Cu (space group Fm-3m), cleavage through a sheet of Sb on Cu sites in the (111) plane, 4.52 Sb per nm² or 1 per 4 primitive cells of the plane, neutral cell, cut between atomic planes 2.06 Å apart / r²SCAN (remark: this method missed its lab check) / relaxed ΔW_sep per Sb atom (bulk-to-surface E_seg, negative if embrittling): -2.09 eV / relative change in relaxed W_sep vs. the pure crystal: -48.2 %